{"compound": "YPdZnGe₂", "space_group": "I-4m2", "system": "Li replacing Pd (Li_Pd), substituted fraction x = 1/5", "method": "DFT (LDA)", "remark": "doubtful: it includes the strain energy of another functional's geometry", "substitution energy E_sub [eV]": 0.62}
{"compound": "InGa₃P₂Sb₂", "space_group": "R3m", "system": "neutral Ga-on-P antisite defect (Ga_P) (site 2 of 2), supercell size: 32 atoms, reference: pure elements", "method": "DFT-PBEsol", "formation energy E_f [eV]": 1.37}
{"compound": "La₄YGa₅", "space_group": "P4/mmm", "system": "(101) facet, film thickness 7.2 Å", "method": "DFT-PBEsol", "E_vac − E_F [eV]": 3.39}
{"compound": "Pb₂CdO₂Cl₂", "space_group": "C2/m", "system": "isolated sheet, 1 monolayer", "method": "rev-vdW-DF2", "energy of cleavage [J/m^2]": 0.34}